crystal  space group  functional  result
SrHfPd2  P4/mmm  r²SCAN  stiffness matrix element C11 138 GPa; stiffness matrix element C12 67.3 GPa; stiffness matrix element C13 49.5 GPa; stiffness matrix element C33 133 GPa; stiffness matrix element C44 24.4 GPa; stiffness matrix element C66 40.0 GPa
MgFeVMo3O14  No. 4  r²SCAN+U  stiffness matrix element C44 28.2 GPa; stiffness matrix element C55 31.0 GPa; stiffness matrix element C66 36.0 GPa; stiffness matrix element C15 9.5 GPa; stiffness matrix element C25 10.9 GPa; stiffness matrix element C35 16.7 GPa
Mg4PdPt2Au  R-3m  r²SCAN  stiffness matrix element C11 184 GPa; stiffness matrix element C12 90.9 GPa; stiffness matrix element C13 67.7 GPa; stiffness matrix element C33 207 GPa; stiffness matrix element C44 23.4 GPa; stiffness matrix element C14 -33.2 GPa
C4H17B11  P21/m  r²SCAN+rVV10  stiffness matrix element C44 6.2 GPa; stiffness matrix element C55 6.4 GPa; stiffness matrix element C66 4.0 GPa; stiffness matrix element C15 0.1 GPa; stiffness matrix element C25 -1.1 GPa; stiffness matrix element C35 0.5 GPa
La-Ir-Ga compound La2Ir5Ga4  No. 69  r²SCAN  stiffness matrix element C44 52.3 GPa; stiffness matrix element C55 64.0 GPa; stiffness matrix element C66 52.4 GPa
strontium aluminum nitride (Sr3Al2N4)  No. 15  r²SCAN  stiffness matrix element C11 172 GPa; stiffness matrix element C12 67.8 GPa; stiffness matrix element C13 66.9 GPa; stiffness matrix element C22 184 GPa; stiffness matrix element C23 58.9 GPa; stiffness matrix element C33 166 GPa
Ba-Pt-Ga compound Ba8PtGa2  No. 12  r²SCAN+rVV10  stiffness matrix element C11 16.6 GPa; stiffness matrix element C12 10.3 GPa; stiffness matrix element C13 7.8 GPa; stiffness matrix element C22 23.5 GPa; stiffness matrix element C23 9.9 GPa; stiffness matrix element C33 16.3 GPa
Fe-Ni-Pd compound Fe2Ni3Pd2  No. 12  r²SCAN  stiffness matrix element C11 256 GPa; stiffness matrix element C12 161 GPa; stiffness matrix element C13 128 GPa; stiffness matrix element C22 219 GPa; stiffness matrix element C23 182 GPa; stiffness matrix element C33 290 GPa
C12H12CuN10O6  No. 2  r²SCAN+rVV10  stiffness matrix element C45 0.8 GPa; stiffness matrix element C46 -0.5 GPa; stiffness matrix element C56 -2.1 GPa
lanthanum copper magnesium selenide (LaCuMgSe3)  No. 11  r²SCAN  stiffness matrix element C46 -2.3 GPa
Y-Co-In-Ga compound YCoIn4Ga  No. 123  r²SCAN  stiffness matrix element C11 146 GPa; stiffness matrix element C12 40.3 GPa; stiffness matrix element C13 49.8 GPa; stiffness matrix element C33 136 GPa; stiffness matrix element C44 40.1 GPa; stiffness matrix element C66 43.2 GPa
La2In3Si2  C2/m  r²SCAN  stiffness matrix element C44 55.6 GPa; stiffness matrix element C55 38.7 GPa; stiffness matrix element C66 40.5 GPa; stiffness matrix element C15 2.7 GPa; stiffness matrix element C25 -6.2 GPa; stiffness matrix element C35 5.0 GPa